First-principles data

rev-vdW-DF2//r2SCAN+rVV10 gives the reaction SiCl2(g) → SiCl2* (addition to dangling bonds; the Si atom bridges the two sites) at the two atoms of one dimer (bare Si and bare Si) on otherwise Cl-terminated Si(001)-(2×1) (A = 2.36 nm² per surface cell) (remark: not checked against measurements; one of the step's bonds has already formed) an adsorption energy of the reactant before it reacts (negative values mean binding) of -1.43 eV.

RPBE//r2SCAN+rVV10 predicts that the etch step (*O)2SnF2 + H2O(g) → (*O)SnF2(OH) + *OH (H2O breaking the Sn-O back bond; once the site has reacted with 1 HF; Sn in place of the reacting Si atom; the site also has a dative bond to *OH) on α-cristobalite SiO<sub>2</sub>(101) slab terminated by 4.9 single Si–OH groups per nm² of surface (simulation cell of 1.63 nm²) (remark: not checked against measurements) has a ΔE<sub>ads</sub> prior to reaction (< 0 when bound) of -0.44 eV and a reaction energy from separated reactants to product of -0.04 eV.